chalcopyrite copper gallium selenide (I-42d, No. 122), evaluated at temperature T = 600 K
functional: DFT (r2SCAN)
κL: 3.6 W/(m K)
kL (no isotope scattering): 3.6 W/(m K)
κL at 100 nm grain size: 1.8 W/(m K)
phonon thermal diffusivity: 1.9 mm²/s
CV: 1.87 MJ/(m³ K)
heat-capacity-weighted anharmonic linewidth (% of frequency): 4.4

holmium oxysulfide (P-3m1, No. 164), free holes
functional: r2SCAN + SOC
maximum power factor divided by relaxation time at 300 K: 11 ×10¹⁰ W/(m K² s)
maximum power factor divided by relaxation time at 600 K: 28 ×10¹⁰ W/(m K² s)
maximum power factor divided by relaxation time at 900 K: 43 ×10¹⁰ W/(m K² s)